| Formula | Symmetry | Case | Method | Remark | Result |
|---|---|---|---|---|---|
| Al7PAs6 | #146 | - | DFT (PBEsol) | - | polycrystalline shear wave velocity 3.381 km/s; Debye characteristic temperature from elastic data 396.9 K |
| TiZrGe | #63 | -1.2% isotropic strain within the (001) plane | DFT (PBEsol) | - | average volume per atom 17.6 A^3/atom |
| CaMg2AsBi | #156 | - | PET-OMat-S+D3(BJ) (machine-learned potential) | without LO-TO splitting | top zone-centre optical mode 264 cm-1 |
| Mn6FePtN2 | #123 | - | PET-OMat-S (machine-learned potential) | - | elastic stiffness constant C44 53.39 GPa; Hill-averaged Poisson ratio 0.260; longitudinal acoustic velocity (polycrystalline average) 4.427 km/s; polycrystalline shear wave velocity 2.522 km/s; Debye characteristic temperature from elastic data 369.6 K |
| Mg2STe | #166 | - | DFT (PBE) | - | ρ_calc 3.916 g/cc; mean NN distance 2.759 Å; lattice parameter along the a axis 3.963 Å; c-axis lattice parameter 19.48 Å; average nearest-neighbor distance at the 6-coordinate Mg site 2.809 Å |
| GeZr3O8 | #115 | - | HSE06@PBE | - | computed smallest valence-to-conduction band gap at the same k-point 2.235 eV |
| GaAlSb2 | #160 | +0.5% isotropic strain within the (0001) plane | PET-MAD-S 1.6 (machine-learned potential) | without LO-TO splitting | top zone-centre optical mode 317 cm-1 |
| Au3Cd2 | #164 | - | DFT (PBEsol) | - | electronic density of states near the Fermi level (within about 0.2 eV) 0.307 states/eV per atom |
| LiMn2Se4 | Fd-3m | - | SevenNet-0 (machine-learned potential) | - | longitudinal acoustic velocity (polycrystalline average) 3.150 km/s; polycrystalline shear wave velocity 1.536 km/s; Debye characteristic temperature from elastic data 184.8 K |
| Ge11Si | Cm | - | PET-OMat-S (machine-learned potential) | without LO-TO splitting | top zone-centre optical mode 367 cm-1 |
| K2TaNbS6 | P4/m | at 6 GPa | DFT (PBE) | - | lattice parameter along the a axis 6.571 Å; c-axis lattice parameter 4.862 Å; ρ_calc 4.307 g/cc; mean NN distance 2.519 Å; average nearest-neighbor distance at the 4-coordinate K site 3.004 Å |
| Mg3Zn3Al4N8 | #5 | uniaxially strained by +3% along [010], zero transverse strain | HSE06@PBE | - | computed smallest valence-to-conduction band gap at the same k-point 3.149 eV |
| SnSi4C5 | #160 | uniaxial [11-20] strain of -1.5% | DFT (LDA) | - | computed smallest valence-to-conduction band gap at the same k-point 2.740 eV |
| NbWMo2S8 | #156 | uniaxial [1-100] strain of +1.5% | rev-vdW-DF2 | - | computed E_gap 0.00 eV |
| SrPbHfTiO6 | I-4 | -1% biaxial strain in the (100) plane | DFT (PBE) | - | strain energy E_s 2.656 meV per atom; half-trace of the in-plane stress tensor (compression negative) -3.314 GPa |
| SbI3 | #173 | uniaxial [11-20] strain of -3.6% | GLLB-SC | - | hole effective mass (harmonic mean over directions) 2.277 m₀ |